First-principles data

Ge (Fd-3m) with S on 1.56% of the Ge sites (6.8×10²⁰ cm⁻³) (periodic array of neutral dopants, at the undoped r2SCAN lattice, no spin-orbit coupling, conduction band edge taken at L) was studied in TASK on r²SCAN geometries (remark: not checked against measurements; its carriers are neither clearly free nor bound), where its position of the Γ conduction-band minimum relative to E_c before doping equals -0.077 eV, its Δ-valley energy at 0.81 Γ–X relative to the CBM (undoped) equals 0.439 eV and its dopant-induced change in the offset from the band edge of the conduction valley at 0.81 of the Γ–X line equals 0.178 eV.